formula  space group  method  formation energy [eV per atom]
monoclinic Mg4Pd2In5  P2/m, monoclinic  DFT-r2SCAN  -0.3